How well do first-principles methods describe SnP (I4mm)?

Lattice constant c
- calculated, PBEsol: 5.921 Å
- calculated, r²SCAN: 6.079 Å
- calculated, PBE: 6.077 Å
- lab: 5.963 Å (GeP type, tetragonal, high-pressure phase quenched to ambient, powder X-ray diffraction)

Lattice constant a
- calculated, r²SCAN: 3.835 Å
- calculated, PBE: 3.868 Å
- calculated, PBEsol: 3.82 Å
- lab: 3.831 Å (GeP type, tetragonal, high-pressure phase quenched to ambient, powder X-ray diffraction)

Density
- calculated, PBEsol: 5.74 g/cm³
- calculated, r2SCAN+rVV10: 5.63 g/cm³
- calculated, r²SCAN: 5.55 g/cm³
- calculated, PBE: 5.468 g/cm³
- lab: 5.68 g/cm³ (GeP type, tetragonal, high-pressure phase quenched to ambient, powder X-ray diffraction)